Computed values

Q: What does PBEsol give for Pt5Ga (Cmmm)?
A: The bulk elastic modulus is 261 GPa.

Q: What does MACE-MPA-0 (machine-learned potential) give for PtZn₃ (P6̄m2)?
A: The bulk elastic modulus is 92 GPa.

Q: What does vdW-DF2 give for Mg₂SeTe (P4/mmm)?
A: The bulk elastic modulus is 44 GPa.

Q: What does HSE06 give for TaNbS2 (P-31m)?
A: The bulk elastic modulus is 210 GPa.

Q: What does GAM give for ScRuNiGa (F4̄3m)?
A: The bulk elastic modulus is 141 GPa.

Q: What does r2SCAN give for HfWSi (Pnma)?
A: The bulk elastic modulus is 213 GPa.

Task: estimate the PBEsol result for V₂Ag₂C (R3̄m).
Answer: bulk elastic modulus 153 GPa

Q: What does SevenNet-l3i5 (machine-learned potential) give for ZrTiAs2 (P63mc)?
A: The bulk elastic modulus is 109 GPa.

Task: estimate the PET-OMat-S (machine-learned potential) result for SrScPt2Ga4 (Amm2).
Answer: bulk elastic modulus 78 GPa

Q: What does PBEsol give for NiGaP (F4̄3m)?
A: The bulk elastic modulus is 139 GPa.

Task: estimate the MACE-MPA-0 (machine-learned potential) result for Nb₄C₃N (Fmm2).
Answer: bulk elastic modulus 316 GPa

Task: estimate the EAM (force field) result for TiPt2 (Cmcm).
Answer: bulk elastic modulus 208 GPa

Task: estimate the Stillinger-Weber (force field) result for Zn₂CdHgS₃Se (Amm2).
Answer: bulk elastic modulus 69 GPa

Task: estimate the SevenNet-l3i5+D3(BJ) (machine-learned potential) result for Ca₄MgS₅ (Immm).
Answer: bulk elastic modulus 64 GPa

Q: What does PBEsol give for Hf₂ZrSe₄S₂ (Cm)?
A: The bulk elastic modulus is 45 GPa.

Task: estimate the SevenNet-0+D3(BJ) (machine-learned potential) result for InGa₃TeSe₂S (Cm).
Answer: bulk elastic modulus 27 GPa

Q: What does SevenNet-l3i5 (machine-learned potential) give for KCaAs (P4/nmm)?
A: The bulk elastic modulus is 20 GPa.

Q: What does PBEsol give for InGaAl3As5 (Imm2)?
A: The bulk elastic modulus is 68 GPa.

Task: estimate the PBEsol result for Ba₂SrIn₂ (P3̄m1).
Answer: bulk elastic modulus 18 GPa

Q: What does MACE-MPA-0 (machine-learned potential) give for MgScCu (P-62m)?
A: The bulk elastic modulus is 64 GPa.

Task: estimate the PBEsol result for HfTiZn (P4/nmm).
Answer: bulk elastic modulus 109 GPa

Task: estimate the SevenNet-l3i5 (machine-learned potential) result for CdCo₂P₂ (I4/mmm).
Answer: bulk elastic modulus 147 GPa

Q: What does PBEsol give for Mg₂NiAu₃ (R3̄m)?
A: The bulk elastic modulus is 121 GPa.

Q: What does PBEsol give for TaCoGe (P4/nmm)?
A: The bulk elastic modulus is 223 GPa.